Calculated properties

1. BiLu4Sb3 in Pm-3m, #221: r²SCAN bulk modulus 65 GPa
2. La3LiSiS7 in P63, #173: r2SCAN+rVV10 formation energy -2.1 eV per atom
3. TaHf2N3 in P-3m1, #164: r²SCAN formation energy -1.6 eV per atom
4. MoHf3Te3O2F16 in C2, #5: r2SCAN+D4 calculated least direct gap 2.38 eV